DFT results

Compound & System & Theory & Remark & Result \\
\hline
bare MgO(100) & surface Mg atom (bonded to 5 O, and to N of the adsorbate; 0.2 Å above the adsorbate-free surface's top heavy atom; one of 3 alike) beside intact adsorbed Sn(NMe2)4, coverage 0.71 per nm² & HSE06 ΔSCF on r2SCAN+rVV10 geometries & its lab check passed, but had no case like this; its calibration, in a metal, may not carry over & binding energy E$_b$ of the magnesium 2p3/2 level with respect to the vacuum level of the surface without adsorbates (calibrated to one measured line) 53.56 eV \\
bare (0001)-oriented cobalt surface & Mg atom (bonded to 3 C, and to 3 Co of the surface) of intact adsorbed MgCp2, adsorbate coverage of 1.19 per nm² & RPBE ΔSCF on r2SCAN+rVV10 geometries & its lab check passed, but had no case like this; partly dissociated, with a bond stretched by over 18%; its calibration, in a metal, may not carry over; at best metastable, as a reacted form is lower & Mg 2p3/2 binding energy (referenced to the Fermi level, calibrated to one measured line) 50.06 eV \\